Simulation summary

Q: What does hybrid DFT (HSE06) give for Cr_Ga in beta-Ga2O3 (on Ga bonded to 6 O at 2.00 Å on average, magnetization 2 μB per cell at charge +1 and 3 μB per cell at charge 0)?
A: The ε(+/0) − Ev is 1.21 eV and the Ec − ε(+/0) is 3.00 eV.

Task: estimate the rev-vdW-DF2 result for Ni_W point defect in suspended monolayer 2H-WSe2 (remark: such values missed their lab check).
Answer: ε(-/2-) − Ev 1.89 eV, Ec − ε(-/2-) -0.29 eV and ε(-1/-2) − E_vac -3.42 eV

Q: What does hybrid DFT (HSE06) give for the (Ge_Si + N_Si) complex in Si (energetically preferred configuration in each charge state)?
A: The ε(+/0) − Ev is 0.33 eV, the pressure derivative of the (+1/0) level position above the valence-band maximum is 31 meV/GPa and the ∂(E_CBM − ε(+1/0))/∂P is -49 meV/GPa.

Task: estimate the hybrid DFT (HSE06) result for a single bismuth atom adsorbed on a suspended InSe monolayer (remark: such values missed their lab check).
Answer: ε(+/0) − Ev 1.25 eV, Ec − ε(+/0) 1.02 eV and ε(+1/0) − E_vac -5.19 eV

Task: estimate the DD-r2SCAN result for the (B_Si + v_C) complex in 4H-SiC (hexagonal C site plus cubic (k) Si site, M(q = 0) = 1 μ_B, M(q = -1) = 0 μ_B).
Answer: ε(0/-) − Ev 2.89 eV and Ec − ε(0/-) 0.61 eV

Task: estimate the DFT (r2SCAN) result for interstitial Mo in amorphous Si4O5N2 (ground-state site in each structural model, averaged over models) (remark: not checked against measurements; a learned potential made the glass; inside a band).
Answer: ε(3+/2+) − Ev -0.11 eV

Q: What does r2SCAN+rVV10+SOC give for V_S defect in a suspended 1T-PtS2 monolayer (remark: such values missed their lab check)?
A: The ε(+/0) − Ev is 0.10 eV, the Ec − ε(+/0) is 1.91 eV, the ε(+1/0) − E_vac is -6.50 eV, the ε(0/-) − Ev is 1.81 eV, the Ec − ε(0/-) is 0.21 eV and the ε(0/-1) − E_vac is -4.79 eV.

Q: What does hybrid DFT (HSE06) give for an adatom of Ga on free-standing monolayer GaTe (remark: such values missed their lab check)?
A: The ε(+/0) − Ev is 1.63 eV, the Ec − ε(+/0) is 0.54 eV and the ε(+1/0) − E_vac is -4.09 eV.